* double perovskite Ba₂YBiO₆, gap: HSE06, wavelength: 589, thickness: 500: an independent-particle absorption spectrum with spin-orbit coupling (r²SCAN, with HSE06's shift) theoretical absorption onset relative to the band gap with spin–orbit coupling 0.49 eV, refractive index n at 589 nm (with SOC) 2.05, birefringence at 589 nm with SOC 0.000
* monoclinic Ag₂HgGeSe₂S₂ in C2, gap: HSE06, wavelength: 589, thickness: 500: an independent-particle absorption spectrum with spin-orbit coupling (r²SCAN, with HSE06's shift) theoretical absorption onset relative to the band gap with spin–orbit coupling 0.10 eV, refractive index n at 589 nm (with SOC) 3.11, birefringence at 589 nm with SOC 0.086